First-principles data

Within r2SCAN+U, KMo2(PO4)3 in P2_12_12_1, #19 is found to have a surface oxygen vacancy formation energy of 2.88 eV. Within r2SCAN+U, corundum-type cobaltic oxide (element: O) is found to have a surface oxygen vacancy formation energy of 2.97 eV.